PBE+D3(BJ) predicts that γ-InSe (space group R3m) (+0.5% biaxial strain in the (0001) plane) has a strain normal to the (0001) plane of -0.428 %.

r2SCAN meta-GGA predicts that defect chalcopyrite zinc indium selenide (+1.5% equibiaxial strain in (001)) has an energy relative to the unstrained cell of 1.898 meV/atom and a mean in-plane stress, positive in tension of 0.720 GPa.

DFT (PBE) predicts that NiPtCoW (space group Pmmm) has a density of states within about 0.2 eV of the Fermi level of 1.314 states/eV per atom.

RPBE gives tetragonal lithium indate a hole mass (harmonic mean over directions) of 1.797 m_e.

vdW-DF-cx gives WMoO6 (space group P4/n) (-2.25% uniaxial strain along [100], other dimensions held) an energy relative to the unstrained cell of 4.116 meV/atom and a uniaxial stress, positive in tension of -4.514 GPa.

DFT (PBE) gives LaYAl2O6 (space group P4/mmm) a mean electron effective mass of 0.51 electron masses.

DFT (PBEsol) predicts that FeNiCsAs<sub>2</sub> (space group I-4m2) (remark: doubtful: it includes the strain energy of another functional's geometry) has a formation energy of -0.4 eV per atom.

DFT-LDA predicts that AgIrRu<sub>2</sub> (space group Pmm2) (+0.5% equibiaxial strain in (001)) has a density of states within about 0.4 eV of the Fermi level of 1.139 states/eV per atom.

GFN1-xTB (tight binding) predicts that WMo3S5Se3 (space group Pm) (remark: doubtful: it relaxed to a cell whose proportions differ from the given one's by over 8%) has a volume of 18 Å³ per atom.

DFT (PBE) gives SnGeO<sub>4</sub> (space group P-42<sub>1</sub>m) a formation energy of -1.4 eV per atom.

r2SCAN meta-GGA gives Ni2GeSi (space group Pmc21) a density of states at the Fermi level of 0.279 states/eV per atom.

PBE+D3 gives cadmium(II) selenide (space group F-43m) (cell parameters taken from CdS) a calculated smallest direct gap of 0.823 eV. When unstrained CdSe (zincblende, F-43m) is measured, the band gap is 1.67 eV.

PET-MAD-S 1.6 (machine-learned potential) predicts that Ca<sub>4</sub>CI<sub>4</sub> (space group I4/mmm) has a volume of 29 Å³ per atom.

CHGNet 0.3.0 (machine-learned potential) gives zinc rhodate (space group Fd-3m) (+1% equibiaxial strain in (001)) an energy relative to the unstrained cell of 0.886 meV/atom and a mean in-plane stress, positive in tension of 1.244 GPa.

DFT (PBEsol) gives cubic perovskite caesium manganese fluoride a volume of 16 Å³ per atom.

GFN1-xTB (tight binding) gives W<sub>2</sub>NbTaS<sub>4</sub>Se<sub>4</sub> (space group P-6m2) a volume of 17 Å³ per atom.